Computed values

We ran rev-vdW-DF2//r2SCAN+rVV10 on the clean Al(100) surface after uptake of 12.6 O atoms/nm² (1.27 nm² cell) (remark: a rebuilt layer, which a real surface needn't reach; r2SCAN+rVV10 missed its lab check on level shifts) and found that its WF is 4.04 eV and its Φ(modified) − Φ(unmodified) is -0.40 eV. We ran RPBE on rescaled r2SCAN geometries on a self-supporting film (orientation (110), thickness 1.05 nm) of AlRu (Pm-3m, No. 221) (5 atomic layers, with 7.9 H atoms/nm² adsorbed in an ordered layer on the top face) (remark: this method missed its lab check on elements' work functions) and found that its mean work function φ (upper and lower surfaces) is 4.71 eV. When isolated Nb atom on substrate-free 1H-TaS2 single layer with a through-thickness S divacancy, one S atom missing from each face at the same lateral site (where it lands, in a periodic sheet of 46 atoms) is calculated with rev-vdW-DF2, the adatom-side work function is 5.65 eV. We ran rev-vdW-DF2 on an adlayer of C6H6 on Ru(10-11) (1.59 nm² cell) and found that its electron work function at a surface coverage of 2.5 nm⁻² is 3.64 eV and its adsorbate Bader charge, averaged over the adlayer, at 2.5 adsorbates/nm² is -0.57 e. When the clean Mo(100) surface after uptake of 7.6 F atoms/nm² (0.79 nm² cell) is calculated with rev-vdW-DF2//r2SCAN+rVV10 (remark: r2SCAN+rVV10 missed its lab check on level shifts; r2SCAN+rVV10's magnetism here may be an artefact), the WF is 5.48 eV and the Φ(modified) − Φ(unmodified) is 1.12 eV. We ran RPBE on rescaled r2SCAN geometries on a freestanding 0.46-nm-diameter nanowire oriented along the [100] direction of WSi2 (I4/mmm, No. 139) (4 atoms per repeat, as W2Si2) (remark: this method missed its lab check on elements' work functions; the relaxation wasn't fully converged) and found that its Φ is 4.07 eV. When NO overlayer on CoAl(110) with both Al and Co exposed (0.91 nm² cell) is calculated with rev-vdW-DF2 (remark: lies above a mixture of thinner and denser layers in rev-vdW-DF2), the electron work function at a surface coverage of 11.0 nm⁻² is 5.56 eV, the adsorbate Bader charge, averaged over the adlayer, at 11.0 adsorbates/nm² is -0.58 e, the electron work function at a surface coverage of 16.5 nm⁻² is 6.42 eV and the adsorbate Bader charge, averaged over the adlayer, at 16.5 adsorbates/nm² is -0.62 e. We ran r2SCAN+rVV10 on a coherent epitaxial Ag film on Pt(100) (1 monolayer) and found that its electron work function is 4.47 eV, its shortest adlayer–Pt(substrate) interatomic distance, first adlayer is 2.84 angstrom, its QTAIM (Bader) charge per atom of the first layer is 0.12 e, its magnitude of the Hirshfeld spin moment per top-layer atom is 0.00 Bohr magnetons and its d-band center (ε_d) of the topmost layer relative to E_F is -4.02 eV. When surface-bound (CH3)3CN on the (110) facet of tungsten (1.78 nm² cell) is calculated with rev-vdW-DF2, the electron work function at a surface coverage of 0.6 nm⁻² is 4.64 eV, the adsorbate Bader charge, averaged over the adlayer, at 0.6 adsorbates/nm² is -0.95 e, the electron work function at a surface coverage of 1.1 nm⁻² is 4.30 eV, the adsorbate Bader charge, averaged over the adlayer, at 1.1 adsorbates/nm² is -0.97 e, the electron work function at a surface coverage of 1.7 nm⁻² is 4.02 eV and the adsorbate Bader charge, averaged over the adlayer, at 1.7 adsorbates/nm² is -0.98 e. When the clean Cu(100) surface after uptake of 15.8 Cl atoms/nm² (1.01 nm² cell) is calculated with rev-vdW-DF2//r2SCAN+rVV10 (remark: a rebuilt layer, which a real surface needn't reach; r2SCAN+rVV10 missed its lab check on level shifts), the WF is 5.85 eV and the Φ(modified) − Φ(unmodified) is 1.09 eV. We ran rev-vdW-DF2 on an adlayer of atomic P on Pt(111) (1.29 nm² cell) and found that its electron work function at a surface coverage of 0.8 nm⁻² is 5.81 eV, its adsorbate Bader charge, averaged over the adlayer, at 0.8 adsorbates/nm² is 0.45 e, its electron work function at a surface coverage of 2.3 nm⁻² is 5.53 eV, its adsorbate Bader charge, averaged over the adlayer, at 2.3 adsorbates/nm² is 0.45 e, its electron work function at a surface coverage of 4.7 nm⁻² is 5.24 eV and its adsorbate Bader charge, averaged over the adlayer, at 4.7 adsorbates/nm² is 0.43 e. When a self-supporting film (orientation (010), thickness 1.84 nm) of NiSi (Pnma, No. 62) (11 atomic layers, with 3.5 H atoms/nm² adsorbed in an ordered layer on the top face) is calculated with r²SCAN (remark: this method missed its lab check on elements' work functions), the mean work function φ (upper and lower surfaces) is 4.80 eV.